Calculated properties

| formula | space group | functional | remark | result |
|---|---|---|---|---|
| LiNi4Co4Ga3O16 | C2 | DFT-r2SCAN | the magnetic order is undecided | magnetization M 0.21 μ_B/atom |
| LiLa2LuSi2O8F2 | P2_1 | DFT-r2SCAN | - | shear elastic modulus 49 GPa; Young's modulus E 127 GPa |
| Sc17RuTaMo2O36 | P1 | DFT-HSE06 | - | calculated bandgap 1.72 eV |
| CsHf8Cu4Si8P4Se4Br | Cmmm | r2SCAN+rVV10 | - | surface energy weighted by Wulff facet area fractions 0.43 J/m^2; surface area fraction of the dominant form on the equilibrium crystal shape 83 %; ECS flatness 7.99 |
| Li2Sc2ThZr4N8 | P-3m1 | DFT-r2SCAN | - | enthalpy of formation -1.75 eV per atom |
| La7Cu16ZrO32 | P1 | r2SCAN+U | the magnetic order is undecided | magnetization M 0.16 μ_B/atom |
| B14As3P11 | P3m1 | r2SCAN+rVV10 | - | enthalpy of formation -0.38 eV per atom |
| LaAlBr6 (lanthanum aluminum bromide) | Pnna | DFT-r2SCAN | - | atomic volume 42.5 Å³ per atom |